Calculated properties

hybrid DFT (HSE06) gives H_O (one H on an O site) in amorphous In-Ga-Zn oxide with In:Ga:Zn = 5:1:6 (remark: a learned potential made the glass; not checked against measurements; the RPA puts such levels lower in energy; leaves out sites that trap nothing; some of its traps are shallow in r2SCAN, and may ionise in a larger cell) a standard deviation over sites of the transition level (+1/-1) of 0.32 eV and a standard deviation over sites of the transition level (+1/-1, after any downhill hop at each charge) of 0.31 eV.

HSE06 on r2SCAN+rVV10 geometries predicts that Pca2₁ Hf$_{0.5}$Zr$_{0.5}$O$_{2}$ with 3.12% Ca on cation sites, compensated by vacancies on 1.56% of O sites ((111)-oriented film at -1% epitaxial strain, biaxial, one Zr$_{16}$Hf$_{15}$CaO$_{63}$ special quasirandom structure, uniform switching through the Pbcm phase, oxygen ions passing through the cation planes) (remark: not checked against measurements) has a switching barrier of 175.6 meV per formula unit.

RPBE//PBE0-D3(BJ) gives the gas-phase reaction Al(N(CH3)2)(CH3)2 → Al(CH3) + N(CH3)3 (remark: not checked against measurements) a reaction enthalpy at 298 K of 231.3 kJ/mol.

scalar-relativistic PBE0 predicts that an isolated Mn⁰–Cu⁰ atom pair (energies in the center-of-mass system, classical scattering by the repulsive branch of the lowest state identified) (remark: not checked against measurements) has a momentum-transfer cross section (at 100 eV) of 3.28 Å², a momentum-transfer cross section (at 300 eV) of 1.98 Å², a momentum-transfer cross section (at 1000 eV) of 1.06 Å² and a momentum-transfer cross section (at 3000 eV) of 0.560 Å².

rev-vdW-DF2 gives gaseous CuC6H15SSi, the monomer of Cu4(C6H15SSi)4 (C6H15SSi has SMILES CC(C)(C)[Si](C)(C)[S-]) (from the crystal with space group P-1, 2 formula units per primitive cell) a dipole moment of 4.34 D.

transition-state theory on r2SCAN+rVV10 predicts that MoOF4 adsorbed on a-HfO$_{2}$ (6.7 OH/nm²) (A = 1.19 nm², P = 10 Pa) (remark: not checked against measurements; includes a rearrangement of the surface; one patch of a glass that a learned potential made; the adsorbed molecule has a nearly broken bond) has a log10 of the equilibrium fractional coverage by the intact molecule, ignoring reactions (250 °C) of 0.0.

r2SCAN+rVV10 predicts that Rh(acac)3 on clean Cu(111) (molecularly adsorbed at 0.67 per nm²) has a shortest nonbonded distance from adsorbate H to surface Cu of 2.33 Å and a largest change in Rh-O bond length on adsorption of 0.020 Å.

HISS predicts that interstitial hydrogen in amorphous indium gallium zinc oxide (In:Ga:Zn = 1:2:1) (site-averaged) (remark: a learned potential made the glass; not checked against measurements; some of its traps are shallow in r2SCAN, and may ionise in a larger cell) has an energy as a hydroxyl beside two trapped electrons less that as a hydride (charge -1) of -0.13 eV.

RPBE on rescaled rev-vdW-DF2 geometries gives the CoSi(100) slab with one Mo atom substituted at the Si site 3.0 Å below its Co/Si-terminated surface (remark: the same calculation in rev-vdW-DF2 missed its lab check on pure metals) a segregation energy (from the like site 4.4 Å deep, negative if this site is favored) of -0.04 eV.

a mean-field microkinetic model on rev-vdW-DF2 (worse than guessing on published processes) predicts that thermal ALD of Rh on Rh(111) from Rh(acetylacetonate)(CO)$_{2}$, followed by Zn(C$_{2}$H$_{5}$)$_{2}$ (doses: 10 Pa for 2 s then 100 Pa for 10 s, with 5 s purges, acac: acetylacetonate) (remark: this model missed its lab check; the model has no sink for the precursor's carbon, so any that stays limits growth; saturation is unsure, as dense layers rebuild the surface; no growth of Rh, with solid C favoured; that may be false, as this functional puts deposition too far uphill) has a net Rh growth per cycle (100 °C) of 0.00 atoms/nm² and a net Rh growth per cycle (200 °C) of 0.00 atoms/nm².

r2SCAN+rVV10//rev-vdW-DF2 gives the dissociation of adsorbed SiCl2CH3 into adsorbed SiClCH3 and Cl on Ir(111) (remark: the same calculation in rev-vdW-DF2 missed its lab check) an activation barrier from the adsorbed reactant of 0.25 eV.

DD-PBE0 on r2SCAN geometries gives an excess Rh atom in non-crystalline Al$_{2}$O$_{3}$ (ε$_{F}$ = E$_{g}$/2, referenced to the VBM) (remark: not checked against measurements; a learned potential made the glass) a most stable charge state of 1 e.

rev-vdW-DF2//r2SCAN+rVV10 gives the reaction Mo(CO)6 → Mo(CO)5* + CO* at a full inhibitor layer of ethanethiol (bound by EtSH → C2H5S* + ½ H2; 6.1 per nm²), less one molecule per cell, on clean tungsten (110) surface (simulation cell cross-section 1.48 nm²) (remark: not checked against measurements; the inhibitors move aside, over an unknown barrier; the top may be a constrained point on the way into the layer) a transition-state energy (relative to the separated reactants) of 0.02 eV and a shift of the transition-state energy by the inhibitor (inhibited less uninhibited surface, each at its best site) of 4.86 eV.

r2SCAN+rVV10 predicts that O on N's site in free-standing monolayer ZrNCl (β) (remark: depends on the cell's size; not checked against measurements) has a formation energy when neutral (from O2 gas and N2 gas) of -2.36 eV.

DFT (r2SCAN) gives a Zn atom (bonded to 4 O; 3.40 Å from the defect) at an O vacancy (charge +2; the missing O was bonded to 1 In, 1 Ga and 1 Zn; nearest metals In at 2.6 Å, Zn at 2.9 Å and Zn at 3.4 Å) in amorphous InGaZnO4 of low density (5.24 g/cm³) (remark: not checked against measurements; a learned potential made the glass; includes a lasting rearrangement of the glass; without the cell's charged background, about 0.2 eV higher per unit of positive charge; with the core hole its sign may differ) an initial-state Zn 1s binding-energy shift (relative to its element's mean in the defect-free film) of 0.12 eV and an initial-state Zn 1s binding-energy shift (relative to the same atom without the defect) of 0.21 eV.

transition-state theory on HSE06-D3(BJ)//r2SCAN+rVV10 predicts that TiCl4 adsorbed on a full inhibitor layer of butanethiol (bound by BuSH + OH* → C4H9S* + H2O; 2.7 per nm²), less one molecule per cell, on a-TiO$_{2}$ (4.1 OH/nm²) (simulation cell cross-section 1.46 nm²) (remark: not checked against measurements; one patch of a glass that a learned potential made; with estimated vibrations) has a Arrhenius activation energy of molecular desorption (250 °C) of 1.78 eV, a log10 of the rate constant of molecular desorption in s⁻¹ (150 °C) of -4.0, a log10 of the rate constant of molecular desorption in s⁻¹ (250 °C) of 0.0 and a log10 of the rate constant of molecular desorption in s⁻¹ (350 °C) of 2.8.